First-principles data

Q: What does DFT (r2SCAN) give for Cs2Ag2Cd (Immm)?
A: The E_f is 0.04 eV per atom.

In experiments on NiTe2 (P-3m1), the formation enthalpy is -21 kcal/mol, or -0.304 eV/atom (298 K).
Task: estimate the DFT-PBEsol result for 1T-nickel ditelluride (P-3m1).
Answer: E_f -0.26 eV per atom